formula	space group	case	functional	result
HfTaSe2Te2	Pm	sheet, 3 layers	rVV10	computed band gap 0.00 eV
NbWReS<sub>6</sub>	-	neutral vacant S site (next to 2 Nb and 1 W) in a sheet, 27 atoms per supercell, pure elements as reference	SevenNet-l3i5 (machine-learned potential)	formation energy 2.01 eV
orthorhombic ordered In<sub>0.5</sub>Ga<sub>0.5</sub>P	Pmn2<sub>1</sub>	(100) face, 8.0 Å thick film	PBEsol	electron affinity 4.04 eV
cubic TiC	-	O on the C site, 1-in-16 replacement	r2SCAN	lattice constant a 4.329 Å; mean distance from the doped site to its 6 nearest neighbours 2.205 Å; change in volume per atom -0.283 %